DFT results

According to PBEsol, orthorhombic intermetallic Ti3Fe [Immm] has a formation energy of -0.21 eV/atom.

According to HSE06, cubic caesium borohydride (CsBH4) [F-43m] has a formation energy of -0.43 eV/atom. As measured, CsBH4 (Fm-3m) has a formation enthalpy of -264 kJ/mol (298 K).

According to PBEsol, antiperovskite InLu3N [Pm-3m] has a formation energy of -1.07 eV/atom.

According to PET-MAD-S 1.6 (machine-learned potential), monoclinic F2LaTe2Y [P2/m] has a formation energy of -2.92 eV/atom.

According to PBEsol, rhombohedral yttrium gallium carbide (Y2GaC) [R-3m] has a formation energy of -0.40 eV/atom.

According to SG4, monoclinic AgRbS4Sb2 [C2] has a formation energy of -0.36 eV/atom.

At the rVV10 level, tetragonal manganese iron telluride (MnFeTe2) [P-4m2] shows a formation energy of -0.01 eV/atom.

At the PBEsol level, monoclinic Se3SnTe3Zr2 [Cm] (remark: doubtful: it includes the strain energy of another functional's geometry) shows a formation energy of -0.76 eV/atom.